First-principles data

dissociation of adsorbed MoO2I2 into adsorbed MoOI2 and O on C2H5-precovered Mo(110) (3.6 C2H5 per nm²), simulation cell of 1.12 nm² in the surface plane
functional: RPBE//rev-vdW-DF2
remark: the layer rearranges into a higher form than its reference, and a lower one may exist
activation barrier relative to the adsorbed reactant: 0.58 eV
ETS − E(gas-phase reactant): -1.97 eV
transition-state destabilisation relative to the clean surface, both energies referenced to the gas (positive = less stable): 1.67 eV

hexagonal Os in P6_3/mmc, bound vacancy–carbon pair, equilibrated vacancies, P_CH4 = P_H2 = 1 bar, provided no compound phase forms
functional: PBEsol on rescaled r2SCAN geometries
remark: not checked against measurements
log₁₀ solubility of C (C/host atomic ratio) at 100 °C: -71.0
log₁₀ solubility of C (C/host atomic ratio) at 400 °C: -36.6
log₁₀ solubility of C (C/host atomic ratio) at 800 °C: -20.5

bixbyite In2O3 in Ia-3, Hf on In's site next to interstitial O, charge 0, spin 1/2, on the In site with 6 O at a mean 2.19 Å, about C1 symmetry, nucleus: In with 6 O at 2.09 to 2.22 Å, 3.8 Å from the atom with the most spin
functional: hybrid DFT (HSE06)
remark: this charge is never the stable one
CQ(¹¹⁵In): 146 MHz
quadrupole asymmetry parameter: 0.79
site spin magnetisation (Voronoi-cell integration): 0.001 electrons
local s-channel spin population (PAW-sphere projection): -0.002 electrons
d contribution to the site's PAW-sphere spin magnetisation: 0.002 electrons

hydroxylated m-HfO2(001) with 7.6 bridging OH/nm², band of the O-H stretch of OH bonded to two Hf (4 modes per cell), lateral cell size 1.1 nm²
functional: DFT-PBEsol
remark: such values missed their lab check in r2SCAN+rVV10
mean harmonic wavenumber weighted by IR intensity: 3712 cm-1